Compound  Space group  Case  Functional  Remark  Result
SrCu2Al3  P6/mmm  -  r²SCAN  -  bulk modulus 83 GPa
Zr11WC12  C2/m  -  r²SCAN  -  energy of formation -0.92 eV/atom
AuCuTi2Si2  #71  -  r²SCAN  -  energy of formation -0.50 eV/atom
Ti15SiO32  #119  -  r2SCAN+U  -  bulk modulus 200 GPa
ZrGa2Al  I-4m2  -  r²SCAN  -  net moment 0.00 μB/atom
TcMo3Sc17O36  #1  (101)-oriented surface  r²SCAN  -  surface energy 1.33 J/m2
orthorhombic antiperovskite Ba3GeO  -  -  PBEsol  -  shear modulus 22 GPa; Young's modulus 55 GPa
PdNiLaP2  #129  (111)-oriented surface, treated as non-magnetic  r²SCAN  -  work function 3.90 eV
In15B2As15S62F2  #1  -  r2SCAN+rVV10  -  density 3.43 g/cm³; energy above competing phases 117 meV/atom; cohesive energy 3.38 eV/atom
brannerite Ti2CeO6  -  ion: O, by: vacancy, directions: 1  r2SCAN+U (on a learned potential's structures, which DFT didn't relax again where its forces were small, with any size correction from that potential's own relaxations)  here with no correction for the supercell's size  migration barrier for O by vacancies along the easiest path 0.48 eV
CaHg3Cd3O7HCl  #12  (001)-oriented surface  band alignment in G0W0 (on r2SCAN's bands)  the crystal distorts in a learned potential  ionisation energy by G0W0 9.13 eV; electron affinity by G0W0 at the most stable face 6.54 eV
TlAlAs2  P-4m2  -  r2SCAN+rVV10  -  energy of formation -0.23 eV/atom
Zn2Ga2S5  P1  -  HSE06  -  calculated least direct gap 2.84 eV; calculated band gap with spin-orbit coupling 2.80 eV
Gd2O5  #12  -  r2SCAN+rVV10  -  net moment 0.00 μB/atom
Al3LaC3  #62  -  r²SCAN  -  net moment 0.00 μB/atom
Ga7As3O18  P2/m  -  r2SCAN+rVV10  -  shear modulus 89 GPa; Young's modulus 229 GPa
AlBiSr2S5  #62  -  r2SCAN+rVV10  -  energy of formation -1.61 eV/atom
Zn2Na3SbO6  #12  -  r²SCAN  -  binding energy of a hydrogen-like donor 61.86 meV; orbital radius of a hydrogen-like donor 11.5 Å; static permittivity that screens a point charge 10.1
VSbO3  #62  -  r2SCAN+rVV10  -  volume 11.6 Å³/atom
Pd2BaSe3  #92  -  r²SCAN  -  energy of formation -1.01 eV/atom
Bi2Nb4Ta19  #123  -  r²SCAN  -  volume 19.4 Å³/atom
Sn7TiO16  #69  -  HSE06  -  volume 11.8 Å³/atom
Ba8Ta16O24(PTeO3)(PO4)15  R3  -  HSE06  -  calculated band gap with spin-orbit coupling 2.69 eV
In2Ba3O6  #139  -  G0W0@r2SCAN (with r2SCAN's spin-orbit coupling added)  -  calculated least direct gap by G0W0 with spin-orbit coupling 3.08 eV; calculated excess of the least direct gap over the band gap by G0W0 with spin-orbit coupling 0.55 eV
SnPtTe  #198  hydrogen interstitial defect  r²SCAN  may include the filling of a band  binding energy of one added H atom -0.54 eV
Sc2NiSi  Fm-3m  -  r2SCAN+rVV10  -  net moment 0.00 μB/atom
Ir3CoTa2  #109  -  r²SCAN  -  shear modulus 127 GPa; Young's modulus 332 GPa
RaB2O4  C2/m  -  HSE06  -  calculated least direct gap 6.68 eV
Bi2Hg2Pt3  #63  -  r²SCAN  -  net moment 0.00 μB/atom
lithium gallate  #141  (100)-oriented surface  r2SCAN+rVV10  -  surface energy 1.03 J/m2
Mo16N21  P-62m  -  r²SCAN  -  net moment 0.00 μB/atom
Y2WO6  P321  -  r²SCAN  -  shear modulus 31.8 GPa; Young's modulus 86.4 GPa